Calculated properties

formula	space group	system	theory	remark	result
DyAgSn	P63mc	(10-10) surface, 4.1 Å film	LDA+U+SOC	doubtful	density of states within about 0.2 eV of the Fermi energy 1.288 states/eV per atom
Fe₃B (triiron boride)	Pnma, #62	(010) surface, d_slab = 13.0 Å	DFT (r2SCAN)	-	density of states within about 0.2 eV of the Fermi energy 0.499 states/eV per atom; spin polarisation in the vicinity of the Fermi level -40.57 %; max. atomic spin moment ms 2.826 Bohr magnetons
Pt₅Ni₄	C2/m, #12	(001) surface, d_slab = 7.6 Å	hybrid DFT (HSE06)	-	density of states within about 0.2 eV of the Fermi energy 0.376 states/eV per atom; spin polarisation in the vicinity of the Fermi level -33.21 %; max. atomic spin moment ms 1.349 Bohr magnetons
Ca2AgGaN	P21/m	(001) surface, 14.7 Å film	N12	-	density of states within about 0.2 eV of the Fermi energy 0.363 states/eV per atom
Ta₃W₃Mo	R3m, #160	(112̄0) surface, d_slab = 9.0 Å	DFT (r2SCAN)	-	density of states within about 0.2 eV of the Fermi energy 0.769 states/eV per atom
ZrNb₃N₄	P6̄m2, #187	(112̄0) surface, d_slab = 4.5 Å	DFT (r2SCAN)	-	density of states within about 0.2 eV of the Fermi energy 0.679 states/eV per atom
Ta₂MoGe₂Si₄	C2, #5	(001) surface, d_slab = 19.8 Å	DFT-PBEsol	-	density of states within about 0.2 eV of the Fermi energy 0.510 states/eV per atom
In₃Se	R3̄m, #166	(112̄0) surface, d_slab = 9.8 Å	DFT (LDA)	-	density of states within about 0.2 eV of the Fermi energy 0.427 states/eV per atom
RuRh₂Pt₆	C2/m, #12	(010) surface, d_slab = 7.7 Å	DFT (r2SCAN)	-	density of states within about 0.2 eV of the Fermi energy 1.512 states/eV per atom
HfZrBiSb	P3̄m1, #164	(112̄0) surface, d_slab = 10.3 Å	DFT-PBEsol	-	density of states within about 0.2 eV of the Fermi energy 0.679 states/eV per atom
Ti4Ag3	I4/mmm	-	DFT (r2SCAN)	-	density of states within about 0.2 eV of the Fermi energy 0.560 states/eV per atom
Ra₂Sn	Fm3̄m, #225	(111) surface, d_slab = 9.8 Å	DFT-PBEsol	doubtful	density of states within about 0.2 eV of the Fermi energy 0.667 states/eV per atom
CaRh₂GeP	I4mm, #107	(100) surface, d_slab = 6.0 Å	DFT-PBEsol	doubtful	density of states within about 0.2 eV of the Fermi energy 0.488 states/eV per atom
PtGe2	Fm-3m	(111) surface, 10.4 Å film	optB88-vdW	-	density of states within about 0.2 eV of the Fermi energy 0.448 states/eV per atom
MoCo₂	P6₃/mmc, #194	(101̄0) surface, d_slab = 8.0 Å	hybrid DFT (HSE06)	-	density of states within about 0.2 eV of the Fermi energy 0.357 states/eV per atom; spin polarisation in the vicinity of the Fermi level -1.52 %; max. atomic spin moment ms 2.234 Bohr magnetons
Y₈Ti	I4/mmm, #139	-	optPBE-vdW	-	density of states within about 0.2 eV of the Fermi energy 1.579 states/eV per atom
MgRhCuSn	F4̄3m, #216	(110) surface, d_slab = 8.9 Å	r2SCAN+SOC	-	density of states within about 0.2 eV of the Fermi energy 0.408 states/eV per atom
Pd₈SbP₂	C2/m, #12	(100) surface, d_slab = 10.6 Å	HSEsol	doubtful	density of states within about 0.2 eV of the Fermi energy 0.256 states/eV per atom
CuZn₂Al	I4/mmm, #139	(100) surface, d_slab = 7.5 Å	DFT (LDA)	doubtful	density of states within about 0.2 eV of the Fermi energy 0.432 states/eV per atom
TaMoS₃Se	Cm, #8	2D slab, number of layers: 1	HSE06+D3(BJ)	-	density of states within about 0.2 eV of the Fermi energy 0.315 states/eV per atom
Zr5TiC6	C2/m	(100) surface, 20.8 Å film	DFT-PBEsol	-	density of states within about 0.2 eV of the Fermi energy 0.144 states/eV per atom
SrRh₂As₂	P2₁/c, #14	(001) surface, d_slab = 16.7 Å	hybrid DFT (HSE06)	-	density of states within about 0.2 eV of the Fermi energy 0.271 states/eV per atom
CaZr4Zn5	P4/mmm	(101) surface, 9.9 Å film	hybrid DFT (HSE06)	-	density of states within about 0.2 eV of the Fermi energy 0.622 states/eV per atom
TiMoSn	I4/mmm	-	r2SCAN+D3(BJ)	-	density of states within about 0.2 eV of the Fermi energy 0.734 states/eV per atom
HfNbSn	I4/mmm, #139	-	DFT-PBEsol	-	density of states within about 0.2 eV of the Fermi energy 0.510 states/eV per atom; Hill-averaged shear modulus GH 37.83 GPa; E_Hill 103.9 GPa; C11 153.2 GPa; C12 140.6 GPa; C13 100.3 GPa
Ti₃Pd₃Ge₂Si	P6̄2m, #189	(101̄0) surface, d_slab = 17.0 Å	AM05	-	density of states within about 0.2 eV of the Fermi energy 0.741 states/eV per atom
Ca₂Pd₂Bi	-	(100) thin film, around 8 Å in thickness, indices relative to the ordered structure's axes, outermost Ca exchanged for Mg	MS1	doubtful	density of states within about 0.2 eV of the Fermi energy 0.352 states/eV per atom
Mg₂NbPd₃	P4/mmm, #123	(110) surface, d_slab = 8.2 Å	DFT (LDA)	-	density of states within about 0.2 eV of the Fermi energy 0.602 states/eV per atom
Ce₂Si₇	Cmmm, #65	-	mBEEF	-	density of states within about 0.2 eV of the Fermi energy 0.819 states/eV per atom
TiTa	P4/nmm, #129	-	OFR2	-	density of states within about 0.2 eV of the Fermi energy 1.816 states/eV per atom; average Fermi velocity 3.270 10⁵ m/s
Cu₂BSe₃	Cmc2₁, #36	(100) surface, d_slab = 11.0 Å	DFT (r2SCAN)	-	density of states within about 0.2 eV of the Fermi energy 0.606 states/eV per atom
Ta4MnSi	P4/mcc	(101) surface, 3.9 Å film	DFT-PBEsol	-	density of states within about 0.2 eV of the Fermi energy 0.959 states/eV per atom